* low-density a-InGaZnO4 (ρ = 5.53 g/cm³), O atom (bonded to 1 Ga and 2 Zn; to 1 Ga and 3 Zn without the defect; 2.79 Å from the defect) at an O vacancy holding one H (charge -1; as H on metal; the missing O was bonded to 1 Ga and 3 Zn; nearest metals Zn at 2.0 Å, Ga at 2.2 Å, Zn at 2.5 Å, Zn at 2.5 Å and Zn at 2.7 Å): r2SCAN (remark: not checked against measurements; a learned potential made the glass; it may ionize in a larger cell; metals trap two of the electrons, and in HSE06 such forms are almost never as stable as charge +1; without the cell's charged background, about 0.2 eV higher per unit of positive charge; with the core hole its sign may differ) O 1s XPS binding energy shift (initial-state approximation) referenced to the mean of all O sites in the defect-free film -0.83 eV, change in the atom's initial-state O 1s binding energy on introducing the defect -0.36 eV